DFT results

According to HSE06 hybrid DFT, wurtzite Al<sub>0.75</sub>Sc<sub>0.25</sub>N alloyed with Mg and Si at 2.08% and 2.08% of the cation sites, respectively (0 GPa, Al<sub>34</sub>Sc<sub>12</sub>SiMgN<sub>48</sub> quasirandom supercell, single configuration, one polar domain) (remark: not checked against measurements) has an e<sub>33</sub> of 2.19 C/m2, an e<sub>31</sub> of -0.69 C/m2, an e<sub>15</sub> of -0.28 C/m2 and a clamped-film piezoelectric coefficient e<sub>31</sub>,f of -1.81 C/m2.